Calculated properties

Compound	Symmetry	Functional	Remark	Result	observed
RuSi64	P-43m	r²SCAN	-	volumetric mass density 2.44 g/cm3; formation energy ΔEcp relative to the most competing phases 50 meV/atom; atomisation energy per atom 4.67 eV per atom	-
trigonal Ga2Pt2Mg(01-11)	P-3m1, #164	r²SCAN	on (01−11), next to Pt	E_ads(dissociated H2, adjacent fragments, r2SCAN) -0.33 eV	-
hexagonal ZnV2N	P6_3/mmc, #194	r²SCAN	-	formation energy from the elements -0.77 eV per atom	-
triclinic Cd8K16OTe15(001)	P-1, #2	r²SCAN	on (001), next to K and O	r2SCAN H2* dissociation barrier 0.14 eV; Ea(H2(g) dissociative adsorption, r2SCAN) 0.01 eV; E_ads(dissociated H2, adjacent fragments, r2SCAN) -0.18 eV; TS energy for H2 bond scission calculated with the r2SCAN meta-GGA 0.01 eV	-
monoclinic SnCa4Te5	P2_1/m, #11	r²SCAN	-	volumetric mass density 4.33 g/cm3; formation energy ΔEcp relative to the most competing phases 72 meV/atom; atomisation energy per atom 3.81 eV per atom	-
rhombohedral ScAuMgO3	R3m, #160	HSEsol	-	cell volume per atom 12.8 Å^3/atom	-
monoclinic Sr23SiO24	Pm, #6	HSE	-	theoretical band gap 2.07 eV	-
orthorhombic RbB4CN3	Pccn, #56	r²SCAN	-	volumetric mass density 2.35 g/cm3; formation energy ΔEcp relative to the most competing phases -6 meV/atom; atomisation energy per atom 6.28 eV per atom	-
tetragonal Co2Fe2BAs2	I4/m, #87	r²SCAN	-	formation energy from the elements -0.05 eV per atom	-
hexagonal Ru47Re8Ca	P-6m2, #187	r²SCAN	-	formation energy ΔEcp relative to the most competing phases 54 meV/atom; density of states at the Fermi level 0.79 per eV per atom	-
trigonal Sn2HgCa3As2Se2	P-3m1, #164	r²SCAN+rVV10	-	formation energy from the elements -1.21 eV per atom	-
InGaAs2	I-42d	HSE	-	theoretical band gap 0.85 eV	Ga0.5In0.5As (alloy, F-43m): band gap 0.72 eV (polycrystal, 300 K, direct, n = 5e16 to 2.5e18 cm-3, photoconductivity)